Simulation summary

Compound	Case	Theory	Remark	Result
6-monolayer-thick WS2 film stacked AbA/BcB/AbA/BcB/AbA/BcB from bottom to top	anion positions in capital letters, lowest atomic plane first	LDA	not checked against measurements	lattice constant (fixed at the lone layer's) 3.131 Å; electrostatic potential step (vacuum above minus below) -81.1 mV; out-of-plane 2D polarization (positive upward) -0.718 pC/m
rhodium	(110)-oriented single crystal, current in the (110) plane at 90° to [1-10], completely diffuse boundary scattering at the surfaces	r2SCAN + a Boltzmann size-effect model	-	thin-film resistivity at 295 K (5 nm thick) 8.61 μΩ cm; thin-film resistivity at 295 K (10 nm thick) 6.48 μΩ cm; thin-film resistivity at 295 K (20 nm thick) 5.42 μΩ cm